antifluorite lithium sulfide in No. 225; HSE06@PBE; computed energy band gap 4.31 eV
Nb2PdS6 in No. 12, Cl-on-S substitution (ClS) (site 1 of 3), 5.56% Cl-doped; TM; density of states N(E) averaged over approximately EF ± 0.4 eV 0.176 states/eV per atom
CuBa2O4 in No. 139, (001) slab, d_slab = 19.1 Å; DFT-HSE06; density of states N(E) averaged over approximately EF ± 0.2 eV 0.123 states/eV per atom
ZnFrI3 in No. 36, (010) slab, d_slab = 14.7 Å; HSEsol; computed energy band gap 3.98 eV